Compound	Space group	Case	Theory	Remark	Result
In3LaAs2	P-3m1	-	r2SCAN	-	mean density of states in a window of roughly ±0.2 eV centred on EF 0.493 states/eV per atom
Cr2HgN	Pmmn, No. 59	-	optB86b-vdW	-	mean density of states in a window of roughly ±0.2 eV centred on EF 0.748 states/eV per atom; electron spin polarization in an energy window around EF -13.96 %; maximum atom-resolved spin moment 2.451 μB
V2MoTe6	C2/m, No. 12	-	rVV10	doubtful	mean density of states in a window of roughly ±0.2 eV centred on EF 0.450 states/eV per atom
Co5Pd3	R3m, No. 160	pressure: 2.5 GPa	PBEsol	-	mean density of states in a window of roughly ±0.2 eV centred on EF 1.052 states/eV per atom; electron spin polarization in an energy window around EF -67.11 %; maximum atom-resolved spin moment 1.949 μB
CoCu	P-3m1, No. 164	pressure: 10 GPa	PBEsol	-	mean density of states in a window of roughly ±0.2 eV centred on EF 0.732 states/eV per atom; electron spin polarization in an energy window around EF -55.10 %; maximum atom-resolved spin moment 1.586 μB; magneto-crystalline anisotropy energy per atom (positive values indicate an easy axis) 0.024 meV per atom; magnetocrystalline anisotropy energy per unit volume (positive values favor an easy axis) 0.371 MJ/m³; orbital moment m_orb of the most strongly magnetic element 0.066 μB
AsAl3N3Sb	Cm, No. 8	-	optB88-vdW	-	mean density of states in a window of roughly ±0.2 eV centred on EF 0.053 states/eV per atom
La3RuSi	Pm-3m, No. 221	-	SOGGA	-	mean density of states in a window of roughly ±0.2 eV centred on EF 0.549 states/eV per atom; Voigt–Reuss–Hill shear modulus 27.81 GPa; Young's modulus (Voigt–Reuss–Hill average) 72.71 GPa; stiffness matrix element C11 115.9 GPa; stiffness matrix element C12 36.36 GPa; stiffness matrix element C44 21.81 GPa
In2Ga2SeTe3	R3m	-	N12	-	mean density of states in a window of roughly ±0.2 eV centred on EF 0.361 states/eV per atom